Simulation summary

r²SCAN gives an H atom (of a hydroxyl; nearest O at 0.985 and 2.54 Å; its O has Zn at 2.06 Å (which has 4 O), In at 2.17 Å (5 O), In at 2.50 Å (6 O); H at 1.62 Å) at two interstitial H from a split H2 (charge 0; as one H on metal and a hydroxyl; the metals nearest to either H are Zn at 1.7 Å, Zn at 1.8 Å, Zn at 2.2 Å, In at 2.6 Å and In at 2.8 Å) in amorphous In-Ga-Zn oxide (In:Ga:Zn = 2:1:3) (remark: such values missed their lab check, which had only other elements; a learned potential made the glass) a C_Q (e²qQ/h) of ²H of 0.241 MHz and a ηQ of 0.07.
HSE06 on r²SCAN geometries predicts that an H atom (of a hydroxyl; nearest O at 1.027 and 1.48 Å; its O has Ga at 1.86 Å (which has 4 O), In at 2.21 Å (6 O)) at interstitial H (charge -1; as a hydroxyl; nearest metals Ga at 2.3 Å, Zn at 2.6 Å, In at 2.7 Å, Ga at 2.7 Å and Ga at 3.0 Å) in amorphous phase of In-Ga-Zn-O with 3:2:1 cation stoichiometry (remark: such values missed their lab check, which had only other elements; a learned potential made the glass; it may ionize in a larger cell; metals trap two of the electrons, and in HSE06 such forms are almost never as stable as charge +1) has a C_Q (e²qQ/h) of ²H of 0.139 MHz and a ηQ of 0.10.